Calculated properties

When the gas-phase reaction MoF5(NH2) → MoF5 + NH2 is calculated with ωB97M-V//PBE0-D3(BJ) (remark: not checked against measurements), the BDE at 298 K is 202.4 kJ/mol, the free energy change ΔG for the reaction at 298 K, 1 bar is 149 kJ/mol, the free energy change ΔG for the reaction at 500 K, 1 bar is 113 kJ/mol and the free energy change ΔG for the reaction at 700 K, 1 bar is 79 kJ/mol. We ran CCSD(T)//PBE0-D3(BJ) on the gas-phase reaction ZrCl4(SMe2) → ZrCl4 + Me2S (remark: not checked against measurements) and found that its BDE at 298 K is 74.1 kJ/mol. We ran ωB97M(2)//PBE0-D3(BJ) on the gas-phase reaction GeMe3(SH) → GeMe3 + SH (remark: not checked against measurements) and found that its BDE at 298 K is 354.0 kJ/mol. We ran ωB97M(2)//PBE0-D3(BJ) on the gas-phase reaction Ru(EtCp)Et(CO)2 → Ru(EtCp)(CO)2 + Et (remark: not checked against measurements) and found that its BDE at 298 K is 235.7 kJ/mol. We ran PBE0-D3(BJ) on the gas-phase reaction WI3 → WI2 + I and found that its BDE at 298 K is 293.1 kJ/mol and its ΔrS(298 K, 1 bar) is 139 J/(mol K). We ran ωB97M-V//PBE0-D3(BJ) on the gas-phase reaction MoCl(NH2)4 → Mo(NH2)4 + Cl and found that its BDE at 298 K is 319.9 kJ/mol, its free energy change ΔG for the reaction at 298 K, 1 bar is 286 kJ/mol, its free energy change ΔG for the reaction at 500 K, 1 bar is 263 kJ/mol and its free energy change ΔG for the reaction at 700 K, 1 bar is 240 kJ/mol. When the gas-phase reaction Zr(NMe2)2(OiPr)2 → Zr(NMe2)2(OiPr) + OiPr is calculated with ωB97M(2)//PBE0-D3(BJ) (remark: not checked against measurements), the BDE at 298 K is 489.2 kJ/mol. We ran r2SCAN-D4//PBE0-D3(BJ) on the gas-phase reaction Zr(NHiPr)(NMe2)3 → Zr(NMe2)3 + NHiPr (remark: not checked against measurements) and found that its BDE at 298 K is 370.1 kJ/mol. When the gas-phase reaction Sn(SiCl3)Cl3 → SnCl3 + SiCl3 is calculated with CCSD(T)//PBE0-D3(BJ), the BDE at 298 K is 257.8 kJ/mol. We ran ωB97M(2)//PBE0-D3(BJ) on the gas-phase reaction MgCp2(PMe3) → MgCp2 + PMe3 (remark: not checked against measurements) and found that its BDE at 298 K is 27.5 kJ/mol. We ran CCSD(T)//PBE0-D3(BJ) on the gas-phase reaction BMe2(NH2) → BMe2 + NH2 (remark: not checked against measurements) and found that its BDE at 298 K is 566.7 kJ/mol. We ran PBE0-D3(BJ) on the gas-phase reaction MgCl(NH2) → MgCl + NH2 (remark: not checked against measurements) and found that its BDE at 298 K is 327.8 kJ/mol and its ΔrS(298 K, 1 bar) is 139 J/(mol K). We ran ωB97M(2)//PBE0-D3(BJ) on the gas-phase reaction Hf(NHEt)(NMe2)3 → Hf(NMe2)3 + NHEt (remark: not checked against measurements) and found that its BDE at 298 K is 420.0 kJ/mol. We ran r2SCAN-D4//PBE0-D3(BJ) on the gas-phase reaction SiBr3 → SiBr2 + Br and found that its BDE at 298 K is 240.2 kJ/mol. When the gas-phase reaction SbMe2(SiH3) → SbMe2 + SiH3 is calculated with ωB97M-V//PBE0-D3(BJ), the BDE at 298 K is 242.7 kJ/mol, the free energy change ΔG for the reaction at 298 K, 1 bar is 197 kJ/mol, the free energy change ΔG for the reaction at 500 K, 1 bar is 165 kJ/mol and the free energy change ΔG for the reaction at 700 K, 1 bar is 134 kJ/mol. When the gas-phase reaction PH2(OH) → PH2 + OH is calculated with PBE0-D3(BJ) (remark: not checked against measurements), the BDE at 298 K is 359.8 kJ/mol and the ΔrS(298 K, 1 bar) is 145 J/(mol K). When the gas-phase reaction Hf(nBu)Cl3 → HfCl3 + nBu is calculated with PBE0-D3(BJ) (remark: not checked against measurements), the BDE at 298 K is 298.0 kJ/mol and the ΔrS(298 K, 1 bar) is 184 J/(mol K). When the gas-phase reaction MoO2I2 → MoOI2 + O is calculated with PBE0-D3(BJ) (remark: not checked against measurements), the BDE at 298 K is 566.0 kJ/mol and the ΔrS(298 K, 1 bar) is 158 J/(mol K). When the gas-phase reaction MoF5Cl → MoF5 + Cl is calculated with CCSD(T)//PBE0-D3(BJ), the BDE at 298 K is 188.2 kJ/mol. When the gas-phase reaction NbPhCl4 → NbCl4 + Ph is calculated with r2SCAN-D4//PBE0-D3(BJ) (remark: not checked against measurements), the BDE at 298 K is 201.5 kJ/mol. When the gas-phase reaction P(nPr)3 → P(nPr)2 + nPr is calculated with PBE0-D3(BJ), the BDE at 298 K is 286.5 kJ/mol and the ΔrS(298 K, 1 bar) is 208 J/(mol K). When the gas-phase reaction Ba(MeCp)2 → Ba(MeCp) + MeCp is calculated with CCSD(T)//PBE0-D3(BJ) (remark: not checked against measurements), the BDE at 298 K is 358.3 kJ/mol. When the gas-phase reaction Ir(C5Me5)(C2H4)2 → Ir(C2H4)2 + C5Me5 is calculated with r2SCAN-D4//PBE0-D3(BJ) (remark: not checked against measurements), the BDE at 298 K is 330.5 kJ/mol. We ran ωB97M(2)//PBE0-D3(BJ) on the gas-phase reaction Mo(nPr)F5 → MoF5 + nPr and found that its BDE at 298 K is 114.6 kJ/mol. We ran ωB97M-V//PBE0-D3(BJ) on the gas-phase reaction ReI3 → ReI2 + I and found that its BDE at 298 K is 186.4 kJ/mol, its free energy change ΔG for the reaction at 298 K, 1 bar is 155 kJ/mol, its free energy change ΔG for the reaction at 500 K, 1 bar is 132 kJ/mol and its free energy change ΔG for the reaction at 700 K, 1 bar is 110 kJ/mol. When the gas-phase reaction As(hmds)3 → As(hmds)2 + hmds (hmds: bis(trimethylsilyl)amido) is calculated with PBE0-D3(BJ) (remark: not checked against measurements), the BDE at 298 K is 233.8 kJ/mol and the ΔrS(298 K, 1 bar) is 291 J/(mol K). We ran PBE0-D3(BJ) on the gas-phase reaction Zn(acac)2(SMe2) → Zn(acac)2 + Me2S (acac: acetylacetonato) (remark: not checked against measurements) and found that its BDE at 298 K is 24.2 kJ/mol and its ΔrS(298 K, 1 bar) is 142 J/(mol K). We ran CCSD(T)//PBE0-D3(BJ) on the gas-phase reaction BiCl2(OSiMe3) → BiCl2 + OSiMe3 (remark: not checked against measurements) and found that its BDE at 298 K is 332.5 kJ/mol. We ran r2SCAN-D4//PBE0-D3(BJ) on the gas-phase reaction SiMe3(acac) → SiMe3 + acac (acac: acetylacetonato) (remark: not checked against measurements) and found that its BDE at 298 K is 383.2 kJ/mol. When the gas-phase reaction RuI2 → RuI + I is calculated with r2SCAN-D4//PBE0-D3(BJ) (remark: not checked against measurements; spin-orbit coupling is treated only roughly), the BDE at 298 K is 287.4 kJ/mol. When the gas-phase reaction MoOBr3 → MoBr3 + O is calculated with r2SCAN-D4//PBE0-D3(BJ) (remark: not checked against measurements), the BDE at 298 K is 617.3 kJ/mol. We ran PBE0-D3(BJ) on the gas-phase reaction HfMe4 → HfMe3 + Me (remark: not checked against measurements) and found that its BDE at 298 K is 330.2 kJ/mol and its ΔrS(298 K, 1 bar) is 155 J/(mol K).